Calculated properties

Ti2Mo3 [R-3m], niobium substitutional on molybdenum (8-fold site), 1 out of 21 by r2SCAN meta-GGA -> density of states within about 0.4 eV of the Fermi level 1.011 states/eV per atom
Mg6PtGa2 [P31m], lead substitutional on magnesium (13-fold site), 1 out of 36 by r2SCAN meta-GGA (remark: doubtful) -> substitution energy 0.52 eV
La2Ag4ZnAl3 [C222] by r2SCAN meta-GGA -> density of states within about 0.4 eV of the Fermi level 0.628 states/eV per atom
Ba2GaSn6(110) surface [Fm-3m], 10.8 Å thick layer by r2SCAN meta-GGA (remark: doubtful: the cell's symmetry or starting geometry may have kept it from a lower structure) -> distance between the film's outermost nuclei 10.33 Å
YNi2Al2 [I4/mmm] by DFT-LDA (remark: doubtful: it includes the strain energy of another functional's geometry) -> formation energy -0.59 eV per atom
ScZn2Ga [P4/mmm] by HSE06 hybrid DFT -> density of states within about 0.4 eV of the Fermi level 0.440 states/eV per atom
NiPt3TiSi3 [Cmm2] by r2SCAN meta-GGA -> volume 13.9 Å³ per atom
Nb3WSi2C6 [P3m1], neutral silicon vacancy (site 1 of 2), 36 atoms per supercell, pure elements as reference by rev-vdW-DF2 (remark: doubtful: it includes the strain energy of another functional's geometry) -> formation energy 4.06 eV
Ag2SnS2Te [Cmc2_1] by r2SCAN+rVV10+SOC -> hole mass (harmonic mean over directions) 0.218 m_e
Ga6P5Sb [Cm], (010) surface, 5.9 Å film by mBEEF (remark: doubtful: it includes the strain energy of another functional's geometry) -> surface energy 0.89 J/m²
Hf2VPt [P4/mmm] by r2SCAN meta-GGA -> lattice constant a 3.286 Å, lattice constant c 6.520 Å, density 14.22 g/cm³, mean distance to the nearest neighbour 2.830 Å, shortest distance between two atoms 2.821 Å
WRuCu2Al6 [Amm2], neutral antisite tungsten on the copper sublattice (14-fold site), 30 atoms per supercell, pure elements as reference by optB86b-vdW (remark: doubtful: it includes the strain energy of another functional's geometry) -> formation energy 0.35 eV
Ni3Au2In2 [R-3m] by MACE-MPA-0 (machine-learned potential) -> bulk modulus 113 GPa
Cu4InGaAl2S8 [Amm2] by HLE16 -> electron effective mass 0.34 electron masses
Cu4CdSn3Bi4 [P-43m] by HSE06 hybrid DFT -> theoretical band gap 0.00 eV
RhNi5In3Sn3 [Pmm2], neutral tin vacancy (next to 3 In, 4 Ni and 2 Rh), 24-atom simulation cell by SOGGA -> density of states within about 0.4 eV of the Fermi level 0.539 states/eV per atom